1. hafnium diboride in #191, Sn hopping between interstitial positions: r2SCAN Sn magnetic moment in the lowest-energy configuration 0 μ_B, relaxation volume Ω_rel of the lowest-energy state 32.5 Å³, shortest Sn–B interatomic distance in the most stable configuration 2.11 Å, shortest Sn–Hf interatomic distance in the most stable configuration 2.65 Å
2. reaction in which H₂SO₅ in water oxidizes the silicon–germanium bond of the SiGe model cluster SiH₂(OH)-GeH₃, microsolvated by 3 additional waters, 1 M etchant with its components preassociated, oxidation via a stepwise route: r2SCAN-D4/SMD//B3LYP-D4 (remark: this method missed its lab check; no saddle was found, so a constrained structure stands in for it) ΔG(separated reactants → TS1) for Si-O formation with 2 H transfers at 25 °C 62.1 kJ mol⁻¹
3. (Ga, Gd)-codoped w-AlN with Ga on 4.17% and Gd on 4.17% of cation sites, no applied stress, one SQS realization with cell contents Al₄₄Ga₂Gd₂N₄₈: PBEsol ε⊥^S (static, E ⊥ c) 8.76, static dielectric constant parallel to c at constant strain, ε∥^S 10.35
4. an O vacancy near the interface of amorphous SiO2 on amorphous InGaZnO4 (model 2), 0.5 Å into the amorphous InGaZnO4 from interface 2, total charge 0, reaction: the O vacancy + H2 → 2 H on its cations: r2SCAN + transition-state theory with a kT/h prefactor (remark: one path at one site in one model; not checked against measurements) log10(kf/s⁻¹) with zero-point energy correction at 125 °C -1.2, log10(kf/s⁻¹) with zero-point energy correction at 400 °C 4.8, common logarithm of the zero-point-corrected back-reaction rate in s⁻¹ at 125 °C -13.6, common logarithm of the zero-point-corrected back-reaction rate in s⁻¹ at 400 °C -2.5